Simulation summary

Task: estimate the r2SCAN result for Na<sub>4</sub>GaIr<sub>3</sub>S<sub>8</sub> in R-3m.
Answer: formation energy -0.9 eV per atom

Q: What does r2SCAN give for MgHf in P-3m1?
A: The formation energy is 0.0 eV per atom.

Q: What does r2SCAN give for NiPt<sub>6</sub>Zn in P4/mmm?
A: The formation energy is -0.2 eV per atom.

Q: What does r2SCAN give for NaPa(AsO<sub>4</sub>)<sub>2</sub> in I-4m2?
A: The formation energy is -2.2 eV per atom.

Q: What does r2SCAN+rVV10 give for C<sub>13</sub>H<sub>22</sub>O<sub>4</sub> in P-1?
A: The formation energy is -0.3 eV per atom.

Task: estimate the r2SCAN+rVV10 result for Tl<sub>3</sub>MnAl<sub>2</sub>Te<sub>6</sub> in C2/m.
Answer: formation energy -0.4 eV per atom

Q: What does r2SCAN give for CaPdGa<sub>2</sub>Al<sub>4</sub> in P4/mmm?
A: The formation energy is -0.5 eV per atom.

Task: estimate the r2SCAN+U+rVV10 result for KCo<sub>2</sub>PdBr<sub>8</sub> in P-1.
Answer: formation energy -0.7 eV per atom

Q: What does r2SCAN+rVV10 give for C<sub>7</sub>H<sub>4</sub>FeN<sub>2</sub>O<sub>6</sub> in Pna2<sub>1</sub>?
A: The formation energy is -0.6 eV per atom.

Q: What does r2SCAN give for FeAl3Si2 in I4cm?
A: The formation energy is -0.1 eV per atom.

Q: What does r2SCAN+rVV10 give for SrPb<sub>2</sub>Br<sub>6</sub> in C2/m?
A: The formation energy is -1.5 eV per atom.

Task: estimate the r2SCAN result for Na<sub>3</sub>ScAs<sub>2</sub>Se<sub>6</sub> in C2/m.
Answer: formation energy -1.0 eV per atom

Q: What does r2SCAN give for Pd<sub>4</sub>AlSn in Pnma?
A: The formation energy is -0.6 eV per atom.

Q: What does r2SCAN give for HfTiFeIr in F-43m?
A: The formation energy is -0.6 eV per atom.

Task: estimate the r2SCAN result for BaAgAuS<sub>2</sub> in Cmme.
Answer: formation energy -1.1 eV per atom

Q: What does r2SCAN give for Ba<sub>7</sub>Zr(BO<sub>3</sub>)<sub>6</sub> in R-3?
A: The formation energy is -3.1 eV per atom.